[hybrid DFT (HSE06)] TaIrSi (Pnma), Ag at the Ir position (AgIr), with 25% silver: density of states N(E) averaged over approximately E_F ± 0.4 eV = 0.331 states/eV per atom
[DFT-PBEsol] ordered Cd0.4Zn0.6S0.4Se0.6 (Imm2): computed maximum gap around the Fermi energy = 0.921 eV, computed energy gap between occupied and unoccupied states = 0.921 eV
[BEEF-vdW] CaAlSi (I4_1md), (100) surface, 4.2 Å slab: E_vac − E_CBM = 3.26 eV
[hybrid DFT (HSE06)] Fe5Sn (P-3m1), (10-10) surface, 14.2 Å slab: workfunction = 3.59 eV
[vdW-DF2] WO3 (Pbcm), vanadium at the W position, site fraction 1/8 (remark: doubtful: the moment doesn't fit the electron count, so bands are partly filled on this k-mesh): total spin magnetic moment of the cell = 0.627 Bohr magnetons, maximum spin magnetic moment on a single atom = 0.055 Bohr magnetons
[DFT (r2SCAN)] Ca2Ir2RuAu (C2/m): density of states N(E) averaged over approximately E_F ± 0.4 eV = 0.794 states/eV per atom, G_VRH = 57.43 GPa, isotropic Young's modulus in the Voigt–Reuss–Hill (VRH) scheme = 152.9 GPa, Hill-averaged Poisson ratio = 0.331, longitudinal sound speed in the polycrystalline material = 4.447 km/s, transverse acoustic velocity v_T in polycrystalline form = 2.235 km/s
[hybrid DFT (HSE06)] Ta2Cr2O11 (R-3m), H at the O position (HO) (site 3 of 3), site fraction 1/22 (remark: doubtful: it includes the strain energy of another functional's geometry): ΔE_sub = 2.44 eV
[PET-OMat-S (machine-learned potential)] Fe8Sn (I4/mmm), (100) surface, 11.3 Å slab: surface energy = 2.23 J m-2